DFT results

| crystal | space group | system | functional | remark | result |
|---|---|---|---|---|---|
| ceria (CeO2) | Fm-3m | Mg_Ce | DD-RSH-CAM | - | E_ZPL (electron capture, initial charge +1) 3.25 eV; lattice relaxation energy for electron capture by the +1 charge state 1.44 eV; mean energy of the phonons coupled to electron capture by a center of charge +1 96 meV; lower-bound Huang-Rhys factor for capture of an electron by the defect with charge +1 14.9; classical barrier for nonradiative electron capture in the +1 charge state 0.57 eV; emission peak energy for radiative electron capture in charge state +1 1.81 eV |
| gas-phase ion-pair formation e⁻ + SiCl2(NEt2) → SiCl2⁻ + NEt2⁺ (rearranged) + e⁻ | - | - | B2GP-PLYP-D3(BJ)//ωB97X-D3(BJ) | not checked against measurements | 0 K thermochemical threshold energy 6.23 eV |